DFT results

transition-state theory on ωB97M-V//r2SCAN+rVV10 gives the reaction O-[C3H9Si]* + SiH2(NEt2)2 → O-SiH2(NEt2)* + [C3H9Si]NEt2 (SiH2(NEt2)2 = bis(diethylamino)silane) at a full inhibitor layer of (dimethylamino)trimethylsilane (bound by SiMe3(NMe2) + H* → SiC3H9* + C2H7N; 0.7 per nm²) on methyl-terminated amorphous SiO<sub>2</sub> with residual OH (2.8 Si-CH<sub>3</sub> and 1.4 OH per nm²), a model of SiOCH (10 Pa gas pressure, 1.45 nm² cell) (remark: not checked against measurements; an unconfirmed saddle; one patch of a glass that a learned potential made; the slab may have a lower form; with estimated vibrations) a log10 of the net rate per site in s⁻¹ at 150 °C, ignoring competing reactions of -15.4, a log10 of the net rate per site in s⁻¹ at 250 °C, ignoring competing reactions of -13.1 and a log10 of the net rate per site in s⁻¹ at 350 °C, ignoring competing reactions of -11.5.
transition-state theory on ωB97M-V//r2SCAN+rVV10 predicts that the reaction RuCp2 → Ru(C5H5)* + C5H5* (RuCp2 = bis(cyclopentadienyl)ruthenium) on amorphous Al<sub>2</sub>O<sub>3</sub> with 7.2 OH/nm² (10 Pa gas pressure, 1.11 nm² cell) (remark: r2SCAN+rVV10 missed its lab check on sticking probabilities; a higher saddle may lie on the way; one patch of a glass that a learned potential made; the product can fall back, so it assumes a further step that takes 1 s; the saddle covers only part of the step; the saddle may be that of another motion; the slab has a lower form; with estimated vibrations) has a log10 of the net rate per site in s⁻¹ at 150 °C, ignoring competing reactions of -38.4, a log10 of the net rate per site in s⁻¹ at 250 °C, ignoring competing reactions of -33.6, a log10 of the net rate per site in s⁻¹ at 350 °C, ignoring competing reactions of -30.4 and a log10 of the net rate per site in s⁻¹ at 450 °C, ignoring competing reactions of -28.1.
transition-state theory on optB88-vdW//r2SCAN+rVV10 predicts that the reaction Mo(C6H6)2 → C12H11Mo* + H* (by C-H scission) on clean (0001) surface of ruthenium (10 Pa gas pressure, 1.01 nm² cell) (remark: r2SCAN+rVV10 missed its lab check on sticking probabilities; a structure isn't fully relaxed; assumes that the H is carried off; crowded by its periodic images; the adsorbed molecule has a nearly broken bond) has a log10 of the net rate per site in s⁻¹ at 150 °C, ignoring competing reactions of 1.9, a log10 of the net rate per site in s⁻¹ at 250 °C, ignoring competing reactions of 3.9, a log10 of the net rate per site in s⁻¹ at 350 °C, ignoring competing reactions of 4.1 and a log10 of the net rate per site in s⁻¹ at 450 °C, ignoring competing reactions of 4.1.
transition-state theory on r2SCAN+rVV10 gives the reaction [C2F3O2]* + Ru(EtCp)2 → EtCp* + [C2F3O2]Ru(EtCp) (Ru(EtCp)2 = bis(ethylcyclopentadienyl)ruthenium) at a full inhibitor layer of CF3COOH (bound by CF3COOH + NH2* → C2O2F3* + NH3; 3.4 per nm²) on amorphous Si3N4 with 4.3 NH2 and 4.3 NH per nm² (1.16 nm² cell, gas at 10 Pa) (remark: not checked against measurements; a structure isn't fully relaxed; from a constrained structure, not a true saddle; its edge-sharing tetrahedra may be unusually reactive; one patch of a glass that a learned potential made; other bonds change too; the final products' energy is unknown; the slab has a lower form; with estimated vibrations) a log10 of the net rate per site in s⁻¹ at 150 °C, ignoring competing reactions of -61.6, a log10 of the net rate per site in s⁻¹ at 250 °C, ignoring competing reactions of -50.1 and a log10 of the net rate per site in s⁻¹ at 350 °C, ignoring competing reactions of -42.3.